Computed values

According to r²SCAN+rVV10, the Cu2 O2 S2 Sr2 Zn1(107) surface [#139] has a surface energy per unit area of 1.00 J/m2.